Computed values

formula	space group	system	method	softest optical mode frequency at q = 0 (negative if unstable) [cm-1]
MoNi2Zn	P4/mmm	-	DFT (r2SCAN)	142.2
orthorhombic ordered Cd0.25Mg0.5Zn0.25Se0.25Te0.75	Amm2	-	DFT (PBEsol)	26.61
NaCaAt3	P63/mmc	-	PET-MAD-S 1.6 (machine-learned potential)	-80.43
monoclinic ordered Hg0.5Cd0.5Se0.75Te0.25	Pm	-	DFT (r2SCAN)	18.01
orthorhombic V-Fe compound V2Fe	Cmcm	-	DFT (PBEsol)	167.1
La2AsTe	R-3m	-	vdW-DF3-opt1	101.3
trigonal Ag-Cu-Pt compound AgCu3Pt2	P3m1	-	EAM (force field)	32.88
tetragonal Bi3S3O2	I4/mmm	+2.4% biaxial strain in the (001) plane	rVV10	-50.80